optB88-vdW run on trigonal GePb₈C₃ (space group P3m1), +1% biaxial strain in the (0001) plane finished: density of states within about 0.4 eV of the Fermi level = 0.418 states/eV per atom
optB86b-vdW+U+SOC run on PbPo (space group Fm-3m) finished: density of states within about 0.4 eV of the Fermi level = 0.223 states/eV per atom
BLYP run on trigonal In₃AsSb₂ (space group P3̄m1), +1.6% uniaxial strain along [0001], other dimensions held finished: density of states within about 0.4 eV of the Fermi level = 0.554 states/eV per atom
LDA run on Sr2W3O8 (space group C2/m) (remark: doubtful: a missing or small moment may come from starting with too little spin, or none) finished: density of states within about 0.4 eV of the Fermi level = 0.147 states/eV per atom
r2SCAN run on tetragonal Ti₄CoCu₈Al₃ (space group P4/mmm), at 12 GPa finished: density of states within about 0.4 eV of the Fermi level = 0.531 states/eV per atom, spin polarisation near the Fermi level = 2.54 %, largest spin moment on one atom = 1.711 μB
r2SCAN run on rhombohedral OsBi₆O₁₂ (space group R3̄) finished: density of states within about 0.4 eV of the Fermi level = 0.321 states/eV per atom
vdW-DF-C09 run on monoclinic Y₂Ni₆AlTl₃ (space group C2/m) finished: density of states within about 0.4 eV of the Fermi level = 0.878 states/eV per atom
HSE06+D3(BJ) run on Nb3PtS8 (space group P-3m1) finished: density of states within about 0.4 eV of the Fermi level = 0.344 states/eV per atom
r²SCAN+SOC run on orthorhombic CrAl₂ (space group Pnma), spins ferromagnetic finished: density of states within about 0.4 eV of the Fermi level = 0.462 states/eV per atom, largest spin moment on one atom = 2.123 μB, largest orbital moment on one atom, in size = 0.004 μB
r2SCAN run on rhombohedral ordered HfSi₂.₅Ge₁.₅C₂ (space group R3m), at 1 GPa finished: density of states within about 0.4 eV of the Fermi level = 0.260 states/eV per atom
r2SCAN run on rhombohedral MnSiN₂ (manganese silicon nitride) (space group R3̄m) (remark: not the ground state) finished: density of states within about 0.4 eV of the Fermi level = 0.227 states/eV per atom, largest spin moment on one atom = 2.863 μB
PBEsol run on tetragonal Al₇N₅P₂ (space group I4̄m2) finished: density of states within about 0.4 eV of the Fermi level = 0.098 states/eV per atom